Q: What does OFR2 give for TaWCo4Al2 (space group P4/mmm)?
A: The density of states within about 0.2 eV of the Fermi level is 0.343 states/eV per atom, the spin polarisation near the Fermi level is 52.80 % and the largest spin moment on one atom is 1.165 μB.

Q: What does HSE06 give for Fe2CrCSn (space group P4/mmm)?
A: The density of states within about 0.2 eV of the Fermi level is 0.367 states/eV per atom, the spin polarisation near the Fermi level is -2.83 % and the largest spin moment on one atom is 3.211 μB.